First-principles data

formula	space group	case	expt.	functional	remark	result
Hf2S3Se	Pm	sheet, 1 layer	-	rVV10	-	ionization potential 6.15 eV
ordered PtS0.5SeTe0.5	Cm	antimony replacing tellurium (site 2 of 2), with 25% antimony	-	r2SCAN+rVV10	-	density of states within about 0.4 eV of the Fermi level 0.186 states/eV per atom
NaRhSe2	R-3m	-	-	PBEsol	-	formation energy -0.69 eV per atom
Ca5Ag2Cd	Fmmm	magnesium replacing silver, 1/8 substitution	-	PBEsol	-	substitution energy 0.86 eV
SnGe4S3Te2	R3m	-	-	PET-OMAD-S (machine-learned potential)	-	lowest optical phonon at the zone centre (negative if imaginary) 35.20 cm⁻¹
SrPt3Si2	P63/mmc	(10-10) surface, 10.9 Å film	-	r2SCAN	-	calculated band gap 0.00 eV
Li2PbSnS2Se2	C2	N substituting for S, 1 in 8	-	r2SCAN	-	lattice constant a 10.74 Å; lattice constant b 6.719 Å; lattice constant c 6.690 Å; mean distance from the doped site to its 3 nearest neighbours 2.046 Å; change in volume per atom -1.264 %
LaIr4Ge6 (001) surface	I-42m	13.4 Å thin film	-	r2SCAN+SOC	-	calculated band gap 0.00 eV
Mg5Pd4Sn	P4/mmm	Al substituting for Mg (site 3 of 3), 1 in 20	-	PBEsol	-	substitution energy 0.12 eV
WMoIrAg (100) surface	Pmma	8.9 Å thin film	-	HSEsol	-	density of states within about 0.2 eV of the Fermi level 0.612 states/eV per atom
KBaVF6	P3m1	neutral native potassium interstitial, supercell of 27 atoms	-	PBEsol	-	net spin moment of the cell 7 μB; largest spin moment on one atom 1.910 μB
Na2PbMnBr6	R3	I substituting for Br (site 1 of 2), 1 in 18	-	PBEsol+DMFT	-	largest lasting moment of a d shell in the paramagnet 4.876 μB; largest instantaneous moment of a d shell 4.889 μB
Zn2InSb2 (11-20) surface	P-3m1	8.6 Å thin film	-	r2SCAN	-	surface energy 0.44 J/m²
Li2Ba2SbBi (11-20) surface	P-6m2	12.3 Å thin film	-	LDA	-	calculated band gap 0.44 eV
BaPdRhGe2	I-4m2	-	-	r2SCAN	-	density of states within about 0.4 eV of the Fermi level 0.574 states/eV per atom
SnS2	R-3m	-	-	r2SCAN+D3(BJ)	doubtful	hole mass (harmonic mean over directions) 1.314 m_e
HfMo11Ge4	C2	intermediate pair configuration	-	r2SCAN+SOC	doubtful: it includes the strain energy of another functional's geometry	interaction energy of the pair (negative for attraction) 0.199 eV
Ta5TiFe2	P-4m2	-	-	r2SCAN	doubtful: the cells may differ in a second way, such as a distortion that only some of them made, so their differences needn't come from the stated change	energy of mixing from Ta3Fe and Ti3Fe in the Pm-3n structure -5.178 meV/atom
MgSc2Hf	P4/mmm	-	-	PBEsol	-	volume 22.6 Å³ per atom
Fe2Pt3Al (010) surface	Cmmm	17.5 Å thin film	-	PBEsol	-	work function 4.96 eV
BaRh2GaAs	I4mm	tin replacing gallium, 1/5 substitution	-	r2SCAN	-	lattice constant a 4.200 Å; lattice constant c 12.34 Å; mean distance from the doped site to its 4 nearest neighbours 2.588 Å; change in volume per atom 1.929 %
B1 CdSe	-	lutetium replacing cadmium, 1/16 substitution	-	HSE06	doubtful: it includes the strain energy of another functional's geometry	substitution energy -3.55 eV
PtS2	R-3m	sheet, 2 layers	-	rev-vdW-DF2	-	cleavage energy 0.40 J/m²
ordered AlAs0.5Sb0.5 (11-20) surface	P3m1	6.3 Å thin film	-	PBEsol	-	electron affinity 4.56 eV
BaRh4Sn6	I-42m	-	-	PBEsol	-	elastic constant C33 222.6 GPa; elastic constant C44 59.84 GPa; Poisson's ratio (Hill average) 0.283; longitudinal speed of sound in a polycrystal 4.582 km/s; transverse speed of sound in a polycrystal 2.519 km/s; elastic Debye temperature 300.3 K
D024 TiPd3	-	gold replacing palladium (site 1 of 2), 1/36 substitution	-	r2SCAN	-	lattice constant a 5.511 Å; lattice constant c 9.017 Å; mean distance from the doped site to its 12 nearest neighbours 2.784 Å; change in volume per atom 0.404 %
HfTa2Mn3	-	(110)-oriented film, about 9 Å thick, with cobalt in place of the outermost manganese	-	HSE06	-	work function 4.54 eV
TiWCu	-	(100) film, about 8 Å thick (on the ordered crystal's own axes)	-	r2SCAN	-	density of states within about 0.2 eV of the Fermi level 0.886 states/eV per atom
LiZrSe2	P-3m1	(11-20) surface, 11.0 Å film	-	r2SCAN+SOC	-	work function 4.27 eV
Pb3O4	Pbam	cobalt replacing lead (site 1 of 2), 1/12 substitution	undoped Pb3O4 (red lead, P42/mbc): band gap 2.25 eV	HSE06	-	calculated widest gap near the Fermi level 1.545 eV; calculated gap between filled and empty levels 1.545 eV; net spin moment of the cell 1 μB; largest spin moment on one atom 1.158 μB
WTi3O8	P2/m	neutral tungsten-on-titanium antisite defect (site 1 of 2), supercell of 24 atoms	-	PBEsol	doubtful: the cells may differ in a second way, such as a distortion that only some of them made, so their differences needn't come from the stated change	density of states within about 0.4 eV of the Fermi level 0.377 states/eV per atom
Al2SiSe (110) surface	I-42d	8.0 Å thin film	-	LDA	-	ionization potential 5.26 eV